Simulation summary

[HSEsol] YAl3N4 in Pm-3m: computed lowest direct band-gap energy E_dir = 2.748 eV
[PBE] In5P4As in Imm2, +3% uniaxial strain along [010]: elastic strain energy = 5.784 meV atom⁻¹, uniaxial stress (tension positive) = 2.254 GPa
[r2SCAN+rVV10] TiReS4 in P-6m2, under 4 GPa: near-Fermi-level density of states (DOS, window half-width ≈ 0.2 eV) = 0.713 states/eV per atom
[PBEsol] CdHgTe2 in P3m1: unit cell dimension a = 4.586 Å, lattice parameter c = 7.516 Å, theoretical density = 6.892 g/cm3, mean nearest-neighbour (NN) spacing = 2.809 Å
[PBE] In4NP3 in R3m, under uniaxial strain of -3% in the [1-100] direction: unit cell dimension a = 3.984 Å, lattice parameter c = 40.12 Å, theoretical density = 5.009 g/cm3, mean nearest-neighbour (NN) spacing = 2.412 Å, shortest P nearest-neighbour distance = 2.512 Å, longest P–X distance (X = first-shell neighbor) = 2.580 Å
[PBE] ZnO in F-43m, -1.5% biaxial strain in the (111) plane, other dimensions held: lowest zone-center optical phonon frequency (negative if imaginary) = 381.9 cm^-1
[PBE+D3] CuAu-ordered AlGaAs2 in P-4m2, +3% isotropic strain within the (110) plane: average volume per atom = 24.0 Å^3/atom
[PBE] Ti3NiSi4 in Pm, under uniaxial strain of +0.75% in the [001] direction: average volume per atom = 14.3 Å^3/atom